Computed values

BeAu2SiS4 (space group I-4); r2SCAN+SOC; electron effective mass 0.22 m_0
Cs2YbCl4 (space group I4/mmm), at 1.5 GPa; DFT-HSE06; a 5.340 Å; c 16.99 Å; ρ_calc 3.981 g/cc; mean NN distance 2.874 Å; smallest first-neighbour distance of chlorine 2.670 Å; longest Cl–neighbour distance in the first coordination sphere 2.733 Å
3C-BaCrO3; SCAN (remark: not the ground state); ΔE_f -2.67 eV/atom
Pb3Ga3Ge2SbO14 (space group P321); DFT-r2SCAN (remark: without LO-TO splitting); maximum zone-center phonon frequency (no LO-TO splitting) 838 cm⁻¹